Simulation summary

Crystal, Space group, System, Functional, Average outward displacement of the defect's nearest neighbors [Å], Maximum host-atom displacement [Å]
Pb2CdTe3, Immm, "neutral Pb vacancy, 30-atom cell", DFT-r2SCAN, 0.038, 0.405
Sn4Sb2TeSe, "Fmm2, #42", "neutral v_Sb center, 32 atoms per supercell", DFT-r2SCAN, 0.075, 0.143
Bi2Sc2La2P, "I4/mmm, #139", "neutral v_La center, 35 atoms per supercell", DFT-r2SCAN, -0.021, 0.275
AgLiCl2, "I-42d, #122", "neutral Li_Ag center, 32 atoms per supercell", DFT-r2SCAN, -0.183, 0.185